DFT results

orthorhombic intermetallic Ba2Rh2In (space group Immm, #71) was studied in r2SCAN, where its ε_1 at 633 nm equals 0.80 and its ε_2 at 633 nm equals 16.
Within HSE06, trigonal barium iridium oxide (BaIr2O6) (space group P-31m, #162) is found to have a largest eigenvalue of the hole effective mass tensor of 11 m_e, a density of states effective mass of holes of 11 m_e and a hole effective density of states (Nv) at 300 K of 9.1e+20 cm⁻³.
triclinic CaFeP2O7 (space group P-1, #2) was studied in r²SCAN+U, where its m_e* equals 17.00 m_e.
orthorhombic intermetallic La6MgAg5 (space group Immm, #71) was studied in r2SCAN, where its La-5d N(E_F) per eV per La atom equals 1.15, its La-4f N(E_F) per eV per La atom equals 0.11 and its Ag-4d N(E_F) per eV per Ag atom equals 0.072.